First-principles data

formula; system; method; mean d_Hf-O to the surface prior to the kick [angstrom]; mean d_F-Hf to the surface prior to the kick [angstrom]; mean d_Hf-F within the group before the kick [angstrom]; initial net Bader charge of the group [e]; Bader charge on the kicked Hf atom before the kick [e]; mean Bader charge on the bonded Hf neighbors before the kick [e]
rearranged form of bare monoclinic HfO2(001), then modified (O replaced by 2 F: 2.8 per nm²); recoil ejection of HfF3 from the surface, kick along the outward normal to the group HfF3 as a whole with ligands that it shared with its neighbours, which has 4 Hf-O and 3 F-Hf bonds to the surface and whose Hf lies 1.60 Å below the highest atom, 1.06 nm² cell at 0 K; DFT-r2SCAN; 2.11; 2.13; 2.11; 0.48; 2.71; 2.63